First-principles data

In3MgCo [Pm-3m] by rVV10 → bulk elastic modulus 47 GPa